Simulation summary

We ran RPBE ΔSCF on r2SCAN+rVV10 geometries on an O atom (in CO; bonded to C; one of 2 alike) of reacted Cr(CO)6 (split into C4CrO4 (on Ir) and 2 × CO (on Ir)) on bare Ir(111) slab (areal coverage of 0.98 per square nanometer) (remark: its lab check passed, but had no case like this; other products may be lower) and found that its core-level O 1s binding energy (from the Fermi level, calibrated to one measured line) is 532.04 eV. We ran r2SCAN-D4//ωB97X-D3(BJ) on the reaction BH3(OH2)(g) → BH3(g) + H2O(g) (remark: not checked against measurements) and found that its bond dissociation energy at 0 K is 0.54 eV.